| Formula | Space group | Theory | Remark | Theoretical intrusion of empty surface bands into the bulk gap [eV] | Theoretical extent of occupied surface states into the band gap [eV] | Theoretical total in-gap energy width of surface states [eV] |
|---|---|---|---|---|---|---|
| orthorhombic AgBaLaTe₃ | Pnma | a search for surface states (r2SCAN+rVV10) | may differ on a face or cut of like energy | 0.00 | 0.31 | 0.31 |
| trigonal AlGaN₂ | P3m1 | a search for surface states (r2SCAN) | may differ on a face or cut of like energy | 0.51 | 0.27 | 0.78 |